[rev-vdW-DF2] the reaction HCOOH* → HCO* + OH* on Ru(0001) precovered with 1.3 (EtCp) per nm², 1.59 nm² cell: TS C···O distance (bond cleavage) = 1.94 angstrom, transition-state imaginary-mode wavenumber with immobile slab atoms, sign dropped = 276 cm^-1, net QTAIM charge on the adsorbate in the transition state = -0.80 e, ΔZPE‡ (forward) = -0.04 eV